Computed values

- 4H-SiC, vanadium substituting for Si adjacent to H in an interstitial position, 4H polytype, charge -1, spin 1/2, on the hexagonal site of Si, about Cs symmetry, nucleus: V with 1 H at 1.66 Å and 4 C at 1.97 to 2.07 Å, part of the defect and with the most spin: hybrid DFT (HSE06) (remark: transition-metal guests' couplings missed their lab check; a mean over unlike nuclei or directions; the orbital term is left out, and may be large) ⁵¹V isotropic HFCC -71.3 MHz, ⁵¹V anisotropic hyperfine coupling constant b (A_∥ = A_iso + 2b) -91.8 MHz